Computed values

Task: estimate the r2SCAN+rVV10 result for RbHf$_2$Br$_9$ (space group No. 13).
Answer: hull distance 3 meV atom⁻¹, cohesive energy (E$_{coh}$) 3.97 eV atom⁻¹, ρ$_{calc}$ 4.97 g/cm³ and ΔE$_f$ with SOC -1.673 eV atom⁻¹

Q: What does r2SCAN+rVV10 give for (XeF2)(IF5) (space group I4/m)?
A: The elastic tensor component C$_{16}$ is 0.7 GPa.

Task: estimate the r²SCAN result for Ca$_3$Al$_2$Ge$_2$ (space group No. 71).
Answer: average Bader charge of Ca 1.36 e and average Bader charge of Ge -2.39 e

Task: estimate the r²SCAN result for La$_3$Rh$_3$Ga$_8$ (space group No. 71).
Answer: average Bader volume of La 21.4 Å^3, average Bader volume of Rh 19.9 Å^3 and average Bader volume of Ga 18.2 Å^3

Q: What does r²SCAN give for Ca3Au4Al4 (space group I-43m) (remark: metallic, and in good metals electrons carry most of the heat)?
A: The bulk-to-shear modulus ratio is 4.49, the P-wave velocity V$_P$ is 3.76 km s⁻¹, the transverse elastic wave velocity v$_t$ is 1.56 km s⁻¹, the Debye velocity is 1.76 km s⁻¹, the θ$_D$ is 187 K and the amorphous limit of the lattice thermal conductivity is 0.49 W/m·K.

Task: estimate the r²SCAN result for Sr$_2$Hf$_7$O$_{16}$ (space group No. 148).
Answer: m$_e$* (DOS) 6.5 mₑ, effective conduction band density of states (300 K) 4.1e+20 per cm³, energy distance from the lowest conduction band to the next 0.11 eV, m$_h$* 4.0 mₑ, effective hole mass for density of states calculations 4.2 mₑ and effective density of states in the valence band at 300 K 2.2e+20 per cm³

Task: estimate the r²SCAN result for FeNi$_2$Au (space group No. 47).
Answer: total DOS at the Fermi energy calculated with SOC 0.51 per eV per atom

Q: What does r2SCAN+U give for NiTiO$_3$ (space group No. 1)?
A: The elastic tensor component C$_{24}$ is -11.4 GPa, the elastic tensor component C$_{25}$ is -9.8 GPa, the elastic tensor component C$_{26}$ is -7.1 GPa, the elastic tensor component C$_{34}$ is 0.8 GPa, the elastic tensor component C$_{35}$ is -6.8 GPa and the elastic tensor component C$_{36}$ is -8.4 GPa.

Task: estimate the r²SCAN result for LaMg$_5$Rh$_6$ (space group No. 65).
Answer: heat of formation -0.50 eV atom⁻¹

Q: What does r²SCAN give for BaAg$_9$In$_2$ (space group No. 166)?
A: The resistivity–mean free path product along the worst axis is 22.6 ×10⁻¹⁶ Ω m².

Q: What does r²SCAN give for Zr$_4$CP$_2$N (space group No. 164)?
A: The elastic tensor component C$_{11}$ is 312 GPa, the elastic tensor component C$_{12}$ is 100 GPa, the elastic tensor component C$_{13}$ is 120 GPa, the elastic tensor component C$_{33}$ is 364 GPa, the elastic tensor component C$_{44}$ is 154 GPa and the elastic tensor component C$_{14}$ is -0.9 GPa.

Task: estimate the r2SCAN shifted to the HSE06 gap result for BaTi$_2$O$_5$ (space group No. 62).
Answer: long-wavelength refractive index 2.04, high-frequency dielectric constant 4.17, refractive index at 589 nm 2.09, birefringence Δn at long wavelengths 0.103, Δn(589 nm) 0.106 and V-number 30

Q: What does r²SCAN give for CoMnGaSe$_4$ (space group No. 91)?
A: The μ_Co is 0.64 Bohr magnetons, the μ_Mn is 4.19 Bohr magnetons and the μ_Ga is 0.05 Bohr magnetons.

Task: estimate the HSE result for AgRuO$_4$ (space group No. 88).
Answer: calculated direct gap E$_g$^dir 0.77 eV

Q: What does r²SCAN give for Hf2Co2Pt (space group P4/mbm)?
A: The 5d orbital population per Hf atom (occupied states) is 3.1, the normalized first moment of the occupied Hf 5d projected density of states about E$_F$ is -2.76 eV, the 3d orbital population per Co atom (occupied states) is 7.8, the normalized first moment of the occupied Co 3d projected density of states about E$_F$ is -2.19 eV, the 5d orbital population per Pt atom (occupied states) is 8.9 and the normalized first moment of the occupied Pt 5d projected density of states about E$_F$ is -3.61 eV.

Q: What does r2SCAN+rVV10 give for BaZrS$_3$ (space group No. 194)?
A: The minimum zirconium–sulfur bond distance d$_{min}$ is 2.55 Å and the minimum barium–sulfur bond distance d$_{min}$ is 3.43 Å.